When Ag (Fm-3m) (under uniaxial tension along [111], all other stress components relaxed) is calculated with DFT-r2SCAN (remark: past the first instability in r2SCAN), the σ_true (tension, ε = 10%) is 9.17 GPa, the σ_true (tension, ε = 12.5%) is 10.4 GPa, the σ_true (tension, ε = 15%) is 11.4 GPa, the σ_true (tension, ε = 17.5%) is 12.0 GPa, the σ_true (tension, ε = 20%) is 12.3 GPa and the σ_true (tension, ε = 21.3%) is 12.4 GPa.
We ran r2SCAN+rVV10 on the etch step (*O)3Si(OCH3) + HF(g) + HF(g) → (*O)3SiF + CH3OH(g) + HF(g) (HF replacing OCH3, with a second HF as the proton's relay) on α-cristobalite SiO2(101) with 4.9 OCH3 per 100 Å² (cell area 1.63 nm²) and found that its calculated HOMO–LUMO gap of the thin slab before the step, including surface states is 6.24 eV and its calculated E_LUMO − E_HOMO of the reacted thin slab (surface states counted, any gas product removed) is 6.21 eV.
We ran rev-vdW-DF2//r2SCAN+rVV10 on the ligand transfer F* + AlCl3 → Cl* + AlFCl2, which hands Cl to the added Al atom (originally bonded to 5 F) on α-AlF3(01-12) with one added AlF3 unit (1.92 nm² cell) (remark: r2SCAN+rVV10 missed its lab check on barriers; a higher saddle may lie on the way; a lower path may exist; the barrier may be largely the molecule's release from another site) and found that its intrinsic activation energy (relative to the adsorbed reactant) is 1.70 eV, its ETS − E_separated reactants is -0.40 eV and its energy barrier of the back reaction from the adsorbed products is 0.83 eV.
We ran LAK on r2SCAN geometries on an O atom (bonded to 3 In and 1 Zn at 2.05 to 2.26 Å) in amorphous In-Zn oxide (In:Zn = 2:1) (defect-free, quenched sample 7) (remark: such values missed their lab check; a learned potential made the glass) and found that its ¹⁷O quadrupolar coupling constant C_Q is 3.37 MHz.
We ran r2SCAN+rVV10 on the reaction OH* → O* + H* (decomposition of an adsorbed fragment; the group's H moves to a surface Si atom that is two bonds from its site, and its O atom bonds to a surface Ge atom that is bonded to its site) at the two atoms of one dimer (Si-OH and Si-H) on otherwise clean 2×1 surface of fully strained Si0.5Ge0.5(001) on Si, in-plane strain −2.0% (2.36 nm² supercell) (remark: one random arrangement of the alloy) and found that its ZPE contribution to the activation energy is -0.15 eV and its zero-point correction to ΔE_rxn is -0.08 eV.
When an In atom (bonded to 5 O; 3.97 Å from the defect) at an O vacancy with one H 2.8 Å away (charge -1; as H on metal; the missing O was bonded to 3 In and 1 Ga; the metals nearest to the vacant site are Ga at 1.4 Å, In at 2.0 Å, In at 2.5 Å, In at 3.6 Å and Ga at 3.9 Å) in amorphous In-Ga-Zn oxide (In:Ga:Zn = 3:1:1) is calculated with HSE06 on r2SCAN geometries (remark: such values missed their lab check, which had only other elements; a learned potential made the glass; metals trap two of the electrons, and in HSE06 such forms are almost never as stable as charge +1), the ¹¹⁵In NQCC (C_Q) is 161 MHz.
When a surface Ti atom (bonded to 5 N, and to Cl of the adsorbate; 0.1 Å below the adsorbate-free surface's top heavy atom; one of 3 alike) beside intact adsorbed SiMeCl3 on bare, unpassivated (100) TiN (coverage = 0.86/nm2) is calculated with RPBE ΔSCF on r2SCAN+rVV10 geometries (remark: its lab check passed, but had no case like this; its calibration, in a metal, may not carry over; at best metastable, as a reacted form is lower), the Ti 2p3/2 binding energy (referenced to the Fermi level, calibrated to one measured line) is 454.79 eV.
We ran DFT-HSE06 on an O vacancy near the interface of SiO2 on Si0.25Ge0.75(001) at its own lattice constant (within a-SiO2, 2.9 Å beyond interface 2, first shell of 2 Si) (remark: one site in one model; this method missed its lab check) and found that its one third of the trace of the 29Si hyperfine tensor A, atom with the most spin, charge state +1 is -1132.0 MHz.
When a dangling bond on an O bonded to a single Ge, near the interface of GeO2 on Ge(110) (1.8 Å into the amorphous GeO2 from interface 1, total charge 0, reaction: O-H → bare O + H in a nearby bond) is calculated with DFT-r2SCAN (remark: one path at one site in one model; only H's modes are counted; not checked against measurements), the zero-point energy correction to the forward activation energy, with hydrogen is -0.164 eV, the change in forward barrier height due to zero-point energy, deuterated is -0.116 eV, the ZPE correction to the reverse activation energy (H) is -0.070 eV, the ΔE_ZPE,rev (D) is -0.050 eV, the zero-point energy of the products minus that of the reactants, with hydrogen is -0.093 eV and the ZPE(final state) − ZPE(initial state), D isotope is -0.066 eV.
When an O atom (bonded to 1 In and 2 Zn; 2.92 Å from the defect) at an O vacancy holding one H (charge +1; as H on metal; the missing O was bonded to 1 In and 2 Zn; nearest metals Zn at 1.8 Å, In at 2.1 Å, Zn at 2.4 Å, Zn at 3.4 Å and Zn at 3.5 Å) in amorphous In-Zn oxide (In:Zn = 1:1) is calculated with DFT-r2SCAN (remark: not checked against measurements; a learned potential made the glass; the structure isn't a minimum in HSE06; without the cell's charged background, about 0.2 eV higher per unit of positive charge; with the core hole its sign may differ), the initial-state O 1s core-level binding energy shift relative to the O average in the defect-free film is 0.10 eV and the initial-state O 1s core-level shift (CLS) from the same atom's binding energy in the pristine structure is 0.14 eV.
We ran DFT-r2SCAN on Ca- and W-codoped o-HfO2 (Pca2₁), Ca at 3.12% and W at 3.12% of the cation sublattice (zero external stress, one Hf30CaWO64 SQS supercell, one domain, index 1 for the long axis and 3 for the polar axis, pointing along P relative to fluorite) (remark: not checked against measurements) and found that its elastic stiffness constant C11 is 345 GPa, its elastic stiffness constant C22 is 399 GPa, its elastic stiffness constant C33 is 391 GPa, its elastic stiffness constant C23 is 127 GPa, its elastic stiffness constant C13 is 98 GPa and its elastic stiffness constant C12 is 131 GPa.
We ran DFT-r2SCAN on interstitial H near the nitrided SiO2/4H-SiC(11-20) interface (d = 2.3 Å from interface 1 into a-SiO2, bonding: 1 N (q = +1), 1 Si (q = -1)) (remark: one site in one model; its depth differs with its charge; the same calculation in HSE06 missed its lab check) and found that its position of the +1/-1 charge transition level relative to the valence-band maximum of 4H-SiC is 2.25 eV.